Computed values

Q: What does DD-PBE0 give for an interstitial O2 molecule in amorphous InGaZnO4 (at a site beside a void where it rests at charge 0 as a triplet O2 molecule, with O bonded to Zn at 2.47 Å, and O bonded to In at 2.52 Å, In at 2.59 Å) (remark: a learned potential made the glass; not checked against measurements, and a related check on crystals missed; one site in one model)?
A: The transition level below conduction band (0/-2) is 1.20 eV, the transition level below conduction band (0/-1) is 1.33 eV and the transition level below conduction band (-1/-2) is 1.07 eV.